optB88-vdW//r2SCAN+rVV10 run on TiN (100), bare, reaction [C6H6N]* + Mo(CO)6 → [C6H6N]Mo(CO)5* + CO at a full inhibitor layer of aniline (bound by aniline → C6H6N* + ½ H2; 4.5 per nm²), less one molecule per cell,, 1.78 nm² cell (remark: not checked against measurements; its electronic state is in doubt) finished: E_a from the adsorbed state = 1.51 eV
ωB97M-V//r2SCAN+rVV10 run on non-crystalline HfO2 with 6.7 surface OH groups per square nanometer, reaction C11H19O2* + H2O → Hthd + OH* at a full inhibitor layer of 2,2,6,6-tetramethyl-3,5-heptanedione (enol) (bound by Hthd + OH* → C11H19O2* + H2O; 1.7 per nm²), 1.19 nm² cell (remark: r2SCAN+rVV10 missed its lab check on layers' densities and losses; crowded by its periodic images; one patch of a glass that a learned potential made) finished: E_a from the adsorbed state = 1.87 eV, apparent activation energy relative to the separated reactants = 0.70 eV
optB88-vdW//r2SCAN+rVV10 run on α-cristobalite SiO2(101) with 4.9 Si-H per nm², reaction Si-H* + RuO4 → Si-(RuO4·H)*, 1.63 nm² cell (remark: r2SCAN+rVV10 missed its lab check on barriers; a lower, reacted state exists) finished: E_a from the adsorbed state = 0.44 eV
r2SCAN+rVV10 run on β-Si3N4(0001) with 6.0 OH and 6.0 NH per nm², carrying the product of O-H* + Mo(NMe2)4 → O-Mo(NMe2)3* + HNMe2, reaction Mo(NMe2)3* + H2 → MoH(NMe2)2* + HNMe2, 1.50 nm² cell (remark: not checked against measurements; a bond of the adsorbed molecule is much longer than in the gas; the precursor's own reaction is doubtful; the slab has a lower form) finished: E_a from the adsorbed state = 1.09 eV